First-principles data

Task: estimate the LDA on r2SCAN+rVV10 geometries result for the 180-degree domain wall lying in (010) in ferroelectric Pca21 ZrO₂ (with the tetragonal pattern kept and the polar layers shifted by half a cell, strained across the polar axis by 0% along a and -3% along b) (remark: not checked against measurements).
Answer: wall energy 369.9 mJ/m² and barrier for the whole wall to move one step (with oxygen staying in its cation tetrahedron) 57.8 mJ/m²